DFT results

bare Cu(111) versus amorphous Ta2O5 with 4.7 OH per nm², initial uptake of bis(cyclopentadienyl)dimethylhafnium with no inhibitor, precursor at 10 Pa; transition-state theory on r²SCAN+rVV10 (no better than guessing on published processes) (remark: this method missed its lab check on sticking probabilities; first steps on ideal surfaces, not a film's selectivity; one patch of a glass that a learned potential made; the limits are for a further step that takes 1 s or no time; the slab has a lower form; this approach missed its lab check on selectivity; uptake on Cu(111) may be too high; uptake on Ta2O5 may be too high); lower bound on the base-10 logarithm of the uptake rate on Cu(111) relative to Ta2O5 at 150 °C -7.4; lower bound on the base-10 logarithm of the uptake rate on Cu(111) relative to Ta2O5 at 250 °C -8.4; lower bound on the base-10 logarithm of the uptake rate on Cu(111) relative to Ta2O5 at 350 °C -7.9; log10(uptake rate on Cu(111) / uptake rate on Ta2O5) at 150 °C, upper limit -2.7; log10(uptake rate on Cu(111) / uptake rate on Ta2O5) at 250 °C, upper limit -3.3; log10(uptake rate on Cu(111) / uptake rate on Ta2O5) at 350 °C, upper limit -3.6